First-principles data

1. CdZrIrNi (F-43m, cubic): HSE06 hybrid DFT density of states N(E) averaged over approximately EF ± 0.2 eV 0.515 states/eV per atom, average Fermi velocity 5.533 10⁵ m/s, C11 145.6 GPa, C12 184.3 GPa, C44 73.71 GPa
2. Ti3Sn (Pm-3m, cubic), -0.8% biaxial strain in the (001) plane: BEEF-vdW density of states N(E) averaged over approximately EF ± 0.2 eV 1.529 states/eV per atom, average Fermi velocity 1.910 10⁵ m/s, ΔE vs. the undeformed cell 0.433 meV per atom, mean biaxial stress (tension positive) -0.356 GPa
3. CuAu2BiIn (P3m1, trigonal): DFT-LDA density of states N(E) averaged over approximately EF ± 0.2 eV 0.342 states/eV per atom
4. NaSbS3 (Cmc2_1, orthorhombic): DFT-LDA density of states N(E) averaged over approximately EF ± 0.2 eV 0.323 states/eV per atom